Calculated properties

Nb5V2 [R-3m] by MACE-MPA-0 (machine-learned potential) => E_f 0.05 eV atom⁻¹
Cd4S3Te [Cm] by PET-OMAD-S (machine-learned potential) => E_f -0.54 eV atom⁻¹
CuAl2SeTe3 [P1] by LDA (remark: doubtful: it includes the strain energy of another functional's geometry) => E_f -0.35 eV atom⁻¹
K2PtF4Cl2 [I4/mmm] by r2SCAN-L => E_f -1.95 eV atom⁻¹
Ta2NbZrGe2 [P4mm] by TM => E_f -0.58 eV atom⁻¹
W2N [Pmmn] by r2SCAN+SOC => E_f -0.17 eV atom⁻¹ [observed: W2N (Fm-3m): formation enthalpy = -17 kcal/mol (298 K)]
GaInSSe [Pm] by SCAN+rVV10 => E_f -0.64 eV atom⁻¹
W3Ta2Ge [R-3m] by WC => E_f -0.03 eV atom⁻¹
NiAgY [Imma] by LDA (remark: doubtful: it includes the strain energy of another functional's geometry) => E_f -0.24 eV atom⁻¹
CaCdBi [I4/mmm] by TPSS (remark: doubtful: it includes the strain energy of another functional's geometry) => E_f -0.51 eV atom⁻¹
AlBNAs [R3m] by r2SCAN => E_f -0.70 eV atom⁻¹
Sr2NaLaIr [P4/mmm] by PBEsol => E_f -0.17 eV atom⁻¹
Zn2HgCd3TeSe5 [Cm] by PET-OMat-S (machine-learned potential) => E_f -0.54 eV atom⁻¹
Pt2SnNbSe8 [P2/m] by r2SCAN+rVV10 => E_f -0.51 eV atom⁻¹
Zn2Sc [P6/mmm] by HSE06 (remark: doubtful: it includes the strain energy of another functional's geometry) => E_f -0.37 eV atom⁻¹
KIF2 [P63/mmc] by PET-MAD-S 1.6 (machine-learned potential) => E_f -2.07 eV atom⁻¹
GaGd3O [P-4m2] by SevenNet-l3i5 (machine-learned potential) => E_f -1.46 eV atom⁻¹
AlIn6As7 [I-4m2] by PBEsol => E_f -0.22 eV atom⁻¹
HfCaO3 [R-3] by MS-PBEl => E_f -3.34 eV atom⁻¹ [observed: HfCaO3 (Pnma): formation enthalpy = -433 kcal/mol, or -3.755 eV/atom (298 K)]
Bi3AlIn2 [Cm] by PET-OMAD-S (machine-learned potential) => E_f 0.07 eV atom⁻¹
TiBaN2 [I-42d] by PBEsol => E_f -1.34 eV atom⁻¹
Au2YCaGe2 [P-3m1] by SG4 => E_f -0.78 eV atom⁻¹
Nb2AgB6 [P6/mmm] by PBEsol => E_f -0.26 eV atom⁻¹
Zn2NaKP2 [P-3m1] by r2SCAN+D3(BJ) (remark: doubtful: it includes the strain energy of another functional's geometry) => E_f -0.58 eV atom⁻¹